Computed values

r2SCAN+rVV10 gives ordered LiTa<sub>1.75</sub>Nb<sub>1.25</sub>O<sub>8</sub> (P1, No. 1) an energy of mixing from LiNb3O8 and LiTa3O8 in the P21/c structure of -0.530 meV/atom.